With HSE06 hybrid DFT, we obtain for RhSn$_{2}$ (space group I4/mcm, no. 140) a lowest zone-centre optic mode frequency (negative when imaginary) of 95.85 cm⁻¹.
Calculations on TiPt$_{4}$Al (space group Cmmm, no. 65) (+2% (001) biaxial strain) with DFT (PBEsol) yield a lowest zone-centre optic mode frequency (negative when imaginary) of 54.98 cm⁻¹.
With rev-vdW-DF2, we obtain for 1T-HfSe$_{2}$ (space group P$\bar{3}$m1, no. 164) a lowest zone-centre optic mode frequency (negative when imaginary) of 94.13 cm⁻¹, a lattice thermal conductivity (κ$_{xx}$ + κ$_{yy}$ + κ$_{zz}$)/3 at room temperature of 7.237 W m-1 K-1, a lattice thermal conductivity κ$_{⊥}$ (normal to c) at room temperature of 9.807 W m-1 K-1, a c-axis κ$_{lat}$ at room temperature of 2.097 W m-1 K-1 and an average κ$_{L}$ at room temperature (isotopically pure) of 7.309 W m-1 K-1.
With PBEsol+D3(BJ), we obtain for NaInTe$_{2}$ (space group R$\bar{3}$m, no. 166) a lowest zone-centre optic mode frequency (negative when imaginary) of 67.46 cm⁻¹.
With DFT (PBEsol), we obtain for NaLiSn$_{2}$Br$_{6}$ (space group R3, no. 146) a lowest zone-centre optic mode frequency (negative when imaginary) of 39.60 cm⁻¹, an average high-frequency dielectric constant of 4.843 and a direction-averaged n(0) of 2.201.
With GAM, we obtain for ZrRh3B (space group Pm-3m) a lowest zone-centre optic mode frequency (negative when imaginary) of 146.3 cm⁻¹.
With PET-OMat-S (machine-learned potential), we obtain for MgGeN2 (space group R3m) a lowest zone-centre optic mode frequency (negative when imaginary) of 143.3 cm⁻¹.
Calculations on In$_{7}$PAs$_{6}$ (space group R3m, no. 160) (-2% axial strain in the [11$\bar{2}$0] direction) with r2SCAN meta-GGA yield a lowest zone-centre optic mode frequency (negative when imaginary) of 25.36 cm⁻¹.